DFT results

rev-vdW-DF2 run on dissociation of adsorbed Zr(CH3)F3 into adsorbed ZrF3 and CH3 on the Al-terminated (110) surface of D0₂₃ ZrAl3 finished: d_TS(Zr-C), breaking bond = 3.73 Å, modulus of the imaginary harmonic frequency of the transition structure on a rigid slab = 24 1/cm, q_ads(TS), net Bader charge = -0.87 e, ZPE correction to E_a,fwd = 0.01 eV